Crystal & Symmetry & Functional & Result & measured \\
\hline
zirconium oxide ZrO$_{2}$ & C2/m, #12 & r²SCAN shifted to the HSE06 gap & refractive index at 589 nm (perpendicular to the bc plane) 1.92; refractive index at 589 nm (along c) 1.98; refractive index at 589 nm (along b) 2.00 & ZrO2 (phase not stated): refractive index = 2.19, refractive index = 2.2 (mean index) \\
Cl$_{6}$HW & P-1, #2 & r²SCAN+U+rVV10 shifted to the HSE06 gap & refractive index at 589 nm (at 30° from c) 2.16; refractive index at 589 nm (at 35° from b) 2.58; refractive index at 589 nm (at 60° from c) 2.78 & - \\
O$_{3}$SeSr & P1, #1 & r²SCAN shifted to the HSE06 gap & refractive index at 589 nm (at 48° from c) 1.64; refractive index at 589 nm (at 26° from b) 1.66; refractive index at 589 nm (at 4° from a) 1.70 & - \\
orthorhombic CdK2RbF5 & Immm & r²SCAN shifted to the HSE06 gap & refractive index at 589 nm (along a) 1.44; refractive index at 589 nm (along b) 1.43; refractive index at 589 nm (along c) 1.44 & - \\
CaPdF6 & R-3m & r²SCAN shifted to the HSE06 gap & refractive index at 589 nm (across c) 1.76; refractive index at 589 nm (along c) 1.91 & - \\
magnesium nickel bromide MgNiBr$_{4}$ & R-3m, #166 & r²SCAN+U+rVV10 shifted to the HSE06 gap & refractive index at 589 nm (across c) 2.03; refractive index at 589 nm (along c) 1.95 & - \\
CsRbK2Sb2O5 & Cm & r²SCAN shifted to the HSE06 gap & refractive index at 589 nm (at 16° from a) 1.77; refractive index at 589 nm (along b) 1.85; refractive index at 589 nm (at 25° from c) 1.86 & - \\
Br$_{6}$GeV$_{2}$ & C2/m, #12 & r²SCAN+U+rVV10 shifted to the HSE06 gap & refractive index at 589 nm (at 36° from a) 2.17; refractive index at 589 nm (along b) 2.26; refractive index at 589 nm (at 50° from c) 2.27 & - \\
GeLi$_{2}$Se$_{4}$U & P2/m, #10 & r²SCAN shifted to the HSE06 gap & refractive index at 589 nm (nearly perpendicular to the bc plane) 2.78; refractive index at 589 nm (at 4° from c) 3.28; refractive index at 589 nm (along b) 3.75 & - \\
KGaPaBr6 & P-31c & r²SCAN+rVV10 shifted to the HSE06 gap & refractive index at 589 nm (across c) 1.83; refractive index at 589 nm (along c) 1.78 & - \\
Ca2AcNbN4 & Pmn21 & r²SCAN shifted to the HSE06 gap & refractive index at 589 nm (along a) 2.49; refractive index at 589 nm (along b) 2.45; refractive index at 589 nm (along c) 2.45 & - \\
As$_{2}$Cs$_{2}$Se$_{9}$Sn & P2$_{1}$, #4 & r²SCAN+rVV10 shifted to the HSE06 gap & refractive index at 589 nm (at 50° from c) 2.77; refractive index at 589 nm (at 24° from a) 2.92; refractive index at 589 nm (along b) 3.21 & - \\
strontium platinum oxide SrPtO$_{3}$ & Pnma, #62 & r²SCAN shifted to the HSE06 gap & refractive index at 589 nm (along a) 3.93; refractive index at 589 nm (along b) 4.15; refractive index at 589 nm (along c) 3.94 & - \\
cesium chromium uranium oxide CsCrUO$_{6}$ & P2$_{1}$/c, #14 & r²SCAN+U shifted to the HSE06 gap & refractive index at 589 nm (at 6° from c) 1.95; refractive index at 589 nm (along b) 1.98; refractive index at 589 nm (nearly perpendicular to the bc plane) 2.04 & - \\
rhombohedral Li2KAsBr6 & R-3 & r²SCAN+rVV10 shifted to the HSE06 gap & refractive index at 589 nm (across c) 2.14; refractive index at 589 nm (along c) 2.08 & - \\
La$_{3}$Fe$_{2}$Cr$_{2}$CmO$_{12}$ & Pmm2, #25 & r²SCAN+U shifted to the HSE06 gap & refractive index at 589 nm (along a) 2.34; refractive index at 589 nm (along b) 2.29; refractive index at 589 nm (along c) 2.30 & - \\
CaFeO$_{14}$P$_{4}$V & P1, #1 & r²SCAN+U shifted to the HSE06 gap & refractive index at 589 nm (at 45° from b) 1.71; refractive index at 589 nm (at 48° from b) 1.73; refractive index at 589 nm (at 44° from a) 1.77 & - \\
Li4US4 & C2/m & r²SCAN shifted to the HSE06 gap & refractive index at 589 nm (at 20° from a) 2.06; refractive index at 589 nm (at 55° from c) 2.12; refractive index at 589 nm (along b) 2.34 & - \\
TlIn2GaF6 & R-3 & r²SCAN shifted to the HSE06 gap & refractive index at 589 nm (across c) 1.94; refractive index at 589 nm (along c) 2.28 & - \\
KBeInF4 & P21/m & r²SCAN+rVV10 shifted to the HSE06 gap & refractive index at 589 nm (along c) 1.68; refractive index at 589 nm (perpendicular to the bc plane) 1.79; refractive index at 589 nm (along b) 3.01 & - \\
β-Ca$_{3}$N$_{2}$ & - & r²SCAN shifted to the HSE06 gap & refractive index at 589 nm (across c) 2.54; refractive index at 589 nm (along c) 3.02 & - \\
Cu$_{3}$Po$_{2}$Se$_{2}$Ta & Cmm2, #35 & r²SCAN shifted to the HSE06 gap with spin–orbit coupling & refractive index at 589 nm (along a) 4.01; refractive index at 589 nm (along b) 3.56; refractive index at 589 nm (along c) 3.58 & - \\
CrO$_{8}$P$_{2}$V & P1, #1 & r²SCAN+U shifted to the HSE06 gap & refractive index at 589 nm (at 61° from a) 1.87; refractive index at 589 nm (at 55° from c) 1.88; refractive index at 589 nm (at 29° from a) 1.92 & - \\
Li2BeSiSe4 & I-4 & r²SCAN shifted to the HSE06 gap & refractive index at 589 nm (across c) 2.36; refractive index at 589 nm (along c) 2.38 & - \\
C$_{7}$H$_{5}$Cl$_{2}$NO & Cc, #9 & r²SCAN+rVV10 shifted to the HSE06 gap & refractive index at 589 nm (at 23° from c) 1.51; refractive index at 589 nm (along b) 1.98; refractive index at 589 nm (at 42° from a) 2.01 & - \\
NaMo3O8 & C2/m & r²SCAN+U shifted to the HSE06 gap & refractive index at 589 nm (at 16° from c) 2.23; refractive index at 589 nm (at 7° from b) 2.33; refractive index at 589 nm (at 16° from a) 2.39 & - \\
Rb2Li2CoO4 & P-1 & r²SCAN+U shifted to the HSE06 gap & refractive index at 589 nm (at 30° from b) 1.83; refractive index at 589 nm (at 27° from a) 1.90; refractive index at 589 nm (nearly perpendicular to the ab plane) 1.96 & - \\
CoGeNiO$_{4}$ & Imma, #74 & r²SCAN+U shifted to the HSE06 gap & refractive index at 589 nm (along a) 2.05; refractive index at 589 nm (along b) 2.04; refractive index at 589 nm (along c) 2.05 & - \\
promethium samarium yttrium nitride PmSmY$_{2}$N$_{4}$ & P2/m, #10 & r²SCAN shifted to the HSE06 gap & refractive index at 589 nm (perpendicular to the ab plane) 2.84; refractive index at 589 nm (along b) 2.85; refractive index at 589 nm (along a) 2.85 & - \\
hexagonal AgCe3SiS7 & P63 & r²SCAN shifted to the HSE06 gap & refractive index at 589 nm (across c) 2.48; refractive index at 589 nm (along c) 2.45 & - \\
Ca2InGaTe5 & Cmc21 & r²SCAN+rVV10 shifted to the HSE06 gap & refractive index at 589 nm (along a) 3.61; refractive index at 589 nm (along b) 3.36; refractive index at 589 nm (along c) 3.37 & - \\
bismuth gallium chloride Bi$_{5}$Ga$_{3}$Cl$_{12}$ & R-3c, #167 & r²SCAN shifted to the HSE06 gap with spin–orbit coupling & refractive index at 589 nm (across c) 2.47; refractive index at 589 nm (along c) 2.74 & - \\